First-principles data

According to RPBE//rev-vdW-DF2, the reaction H2O2* → 2 OH* on Ir(111) precovered with 1.9 (MeCp) per nm² (1.61 nm² cell) (remark: any barrier to entering the layer is left out; no saddle was found on the path) has an energy of the highest point on the proposed path relative to the gas-phase reactant of 0.02 eV.